First-principles data

Crystal; Space group; Functional; Unscreened plasma energy of free electrons [eV]; Least unscreened plasma energy over polarisations [eV]; Lowest plasmon [eV]; Plasmonic quality −ε1/ε2 at 633 nm; Sunlight absorbed by an opaque piece [%]; Daylight through a 10 nm film [%]
Fe5 Sn1; Cmmm, no. 65; DFT (r2SCAN); 5.70; 5.61; 15.37; 0.25; 38; 28